| Formula | System | Theory | Remark | Nuclear quadrupole coupling constant C_Q of ⁷¹Ga [MHz] | Electric field gradient asymmetry parameter |
|---|---|---|---|---|---|
| amorphous InGaZnO4 of low density (4.75 g/cm³) | Ga atom (with a share of the trapped electrons; neighbours O at 1.88, 1.89 and 2.04 Å; nearest metal Zn at 2.87 Å; 1.6 Å from the defect) at an O vacancy (charge 0; the missing O was bonded to 1 In, 2 Ga and 1 Zn; nearest metals Ga at 1.6 Å, In at 2.1 Å, Ga at 2.2 Å, Zn at 2.5 Å and Ga at 2.9 Å) | HSE06 on r2SCAN geometries | such values missed their lab check; a learned potential made the glass; the sign means little, as η is near 1 | 24.0 | 0.99 |